compound; symmetry; system; method; remark; result
Pb₂AlNbO₆; #25; -; PBE; -; hole conductivity effective mass (directional harmonic mean) 0.456 m_e
In₄Ga₄SSe₇; #156; (0001) biaxial strain, ε = -1.5%; PBEsol+D3; -; hole conductivity effective mass (directional harmonic mean) 0.474 m_e
ZrGeO₄; #150; pressure: 0.5 GPa; PBEsol; doubtful; hole conductivity effective mass (directional harmonic mean) 6.656 m_e
ScTaCl₈; #3; -; LDA; doubtful; hole conductivity effective mass (directional harmonic mean) 1.547 m_e
Tl₂CsScF₆; #87; pressure: 2 GPa; LAK; doubtful; hole conductivity effective mass (directional harmonic mean) 2.124 m_e
Zr₅SiN₈; #82; -; PBE; doubtful; hole conductivity effective mass (directional harmonic mean) 1.538 m_e
K2Zn6O7; P42/mnm; +0.75% biaxial strain in the (100) plane; PBEsol; doubtful; hole conductivity effective mass (directional harmonic mean) 1.092 m_e
SnGe₂SiO₈; #47; -; PBEsol; -; hole conductivity effective mass (directional harmonic mean) 1.505 m_e
ScInAlN₃; #156; 25% unlike-species pairs, P3m1 ordering; r2SCAN; -; "hole conductivity effective mass (directional harmonic mean) 0.862 m_e; energy measured from that of the P3̄m1 ordering with an unlike-pair fraction of 33% -3.775 meV per atom"
elpasolite Cs2NaLaCl6; Fm-3m; -; PBEsol; doubtful; hole conductivity effective mass (directional harmonic mean) 2.060 m_e
GeBi₃SbTe₇; #156; (0001)-plane biaxial strain: +2.4%, cell clamped out of plane; GLLB-SC; -; hole conductivity effective mass (directional harmonic mean) 0.302 m_e
Cd₄SeTe₃; #156; -; r2SCAN+rVV10; -; hole conductivity effective mass (directional harmonic mean) 0.229 m_e
HSnPO₃; -; two-dimensional (2D) nanosheet, in-plane uniaxial ε = +2.25%, ⊥ shortest lattice translation; PBEsol; -; "hole conductivity effective mass (directional harmonic mean) 1.455 m_e; E_strained − E_unstrained -0.083 meV per atom; uniaxial stress (tension positive) 0.195 N/m"
Sn₃Ge₃N₈; #146; -; vdW-DF-C09; doubtful; hole conductivity effective mass (directional harmonic mean) 1.526 m_e
KBe2BO3F2; R32; -; PBE+D3(BJ); -; hole conductivity effective mass (directional harmonic mean) 2.687 m_e
PbCaZr₂O₆; #121; -; r2SCAN; -; hole conductivity effective mass (directional harmonic mean) 1.317 m_e
BaPbZr2O6; I4mm; -; LDA+U; doubtful; hole conductivity effective mass (directional harmonic mean) 1.103 m_e
WMoO₆; #38; pressure: 1.5 GPa; PBE; doubtful; hole conductivity effective mass (directional harmonic mean) 1.771 m_e
Ga₂AlPAs₂; #44; (001) biaxial strain, ε = -1%; mBJ; -; hole conductivity effective mass (directional harmonic mean) 0.261 m_e
HfNbNO₃; #4; (001) biaxial strain, ε = -0.5%; PBEsol; doubtful; hole conductivity effective mass (directional harmonic mean) 1.597 m_e
Sr₂Pb₂ZrSnTi₂O₁₂; #107; (110)-plane biaxial strain: -3%, cell clamped out of plane; PBEsol; doubtful; hole conductivity effective mass (directional harmonic mean) 1.496 m_e
MgSiAs₂; #33; -; PBE; -; hole conductivity effective mass (directional harmonic mean) 0.274 m_e
SnGe3S2Se2; Pm; -; WC; -; hole conductivity effective mass (directional harmonic mean) 0.553 m_e
AlPO₄; #82; -; r2SCAN; doubtful; hole conductivity effective mass (directional harmonic mean) 4.040 m_e
Ce₃ZrO₈; #12; (100) biaxial strain, ε = +0.75%; PBEsol; doubtful; hole conductivity effective mass (directional harmonic mean) 1.739 m_e
RbKAl2Cl8; Cmmm; -; PBEsol; -; hole conductivity effective mass (directional harmonic mean) 3.113 m_e
MgS; #156; -; PBE; -; hole conductivity effective mass (directional harmonic mean) 0.872 m_e
WMoTe₄; #187; pressure: 1.5 GPa; rev-vdW-DF2; doubtful; hole conductivity effective mass (directional harmonic mean) 1.386 m_e
La₂AlLuO₆; #6; (001) biaxial strain, ε = +0.8%; PBE; doubtful; hole conductivity effective mass (directional harmonic mean) 3.140 m_e
NbVO5; Cm; -; PBE; -; hole conductivity effective mass (directional harmonic mean) 2.276 m_e
Cs₂Pt₃S₂Se₂; #42; -; PBEsol; -; hole conductivity effective mass (directional harmonic mean) 1.002 m_e
Al3B4N7; Cm; at 8 GPa; GLLB-SC; -; hole conductivity effective mass (directional harmonic mean) 1.141 m_e